Calculated properties

Task: estimate the r²SCAN result for V solute atom at the [1-10]-axis Σ11 symmetric tilt CSL boundary on the (113) plane of fcc Rh (solute swapped for a Rh atom 1.3 Å from the plane of the boundary, one per 0.84 nm² of boundary area) (remark: this method missed its lab check).
Answer: segregation energy from a substitutional site in bulk Rh (negative if bound) -0.04 eV